{"compound": "Al4PAsSb2", "space_group": "R3m", "system": "neutral Al-on-Sb antisite (site 2 of 2), 32-atom cell, from the pure elements", "method": "WC", "remark": "doubtful: it includes the strain energy of another functional's geometry", "defect formation energy [eV]": 1.88}
{"compound": "HfTi2Pt2NiAl3", "space_group": "Amm2, orthorhombic", "method": "GGA-PBEsol", "bulk modulus [GPa]": 166}
{"compound": "H6PNO4", "space_group": "I-42d, tetragonal", "system": "Sb_P center, 1 out of 4", "method": "mBEEF", "substitution energy [eV]": 4.95}
{"compound": "NaRhF6", "space_group": "Fm-3m, cubic", "system": "(001) face, 4.2 Å thick film", "method": "r2SCAN+rVV10", "electron affinity [eV]": 7.45}